Compound; Symmetry; System; Functional; Remark; Result
orthorhombic PdAg5(100) slab; Cmmm; 4.0 Å thick film; DFT-PBEsol; doubtful; N(E) within ~0.2 eV of EF 0.316 states/eV per atom
orthorhombic Rb2ZnGe; Cmcm; -; PET-OMAD-S+D3(BJ) (machine-learned potential); -; wavenumber of the lowest-lying optical phonon at the Brillouin zone centre (negative if imaginary) 52.00 cm⁻¹
rhombohedral Sc4RhPd2Ga(10-10) slab; R-3m; 5.3 Å thick film; hybrid DFT (HSE06); -; calculated electronic band gap 0.0 eV
NbCu2; -; (110) film, about 10 Å thick ({100} on the underlying cubic axes), with Ag for the outermost Cu; hybrid DFT (HSE06); -; calculated electronic band gap 0.0 eV
orthorhombic MoRh2; Pnma; Fe replacing Rh (site 1 of 2), substituted fraction x = 1/16; hybrid DFT (HSE06); doubtful: it includes the strain energy of another functional's geometry; substitutional energy 2.2 eV
tetragonal Ti2Ir2CoCuAl2; P-4m2; -; AM05; -; "N(E) within ~0.4 eV of EF 0.606 states/eV per atom; DOS spin polarization near EF 14.37 %; maximum local spin moment 1.024 Bohr magnetons"
tetragonal Ba5Ag(101) slab; P4/mmm; 8.1 Å thick film; DFT (r2SCAN); -; work function Φ 2.3 eV
tetragonal Sr2Ir3PtGa4; P-4m2; neutral native Pt interstitial, calculated in a cell of 30 atoms; hybrid DFT (HSE06); -; N(E) within ~0.4 eV of EF 0.288 states/eV per atom
orthorhombic LaNiAuSn2; Cmme; Bi replacing Sn (5-fold site), substituted fraction x = 1/12; DFT (r2SCAN); -; "lattice parameter a 6.489 Å; lattice constant b 6.511 Å; c-axis lattice parameter 10.49 Å; average bond length at the dopant site (5 nearest neighbors) 2.857 Å; relative variation of the volume per atom 0.863 %"
MgIrCoAl; F-43m; (110) surface, 12.6 Å film; DFT-PBEsol; -; work function Φ 4.4 eV
orthorhombic NbRuP(001) slab; Pnma; 7.1 Å thick film; DFT-PBEsol; -; work function Φ 4.2 eV
RhPt2Zn; R-3m; (11-20) surface, 9.6 Å film; hybrid DFT (HSE06); -; work function Φ 4.7 eV
arsenopyrite-type FeAsTe(110) slab; -; 8.2 Å thick film; DFT (r2SCAN); -; valence band maximum below the vacuum level 4.7 eV
rhombohedral KLi2AsBr6; R-3; -; PET-OMAD-S (machine-learned potential); -; wavenumber of the lowest-lying optical phonon at the Brillouin zone centre (negative if imaginary) 54.72 cm⁻¹
orthorhombic Y2S2Se(100) slab; Immm; 12.0 Å thick film; rev-vdW-DF2; -; conduction band minimum below the vacuum level 3.5 eV
Ti2WCu; P4/mmm; (110) surface, 8.9 Å film; LDA (VWN); -; N(E) within ~0.2 eV of EF 1.088 states/eV per atom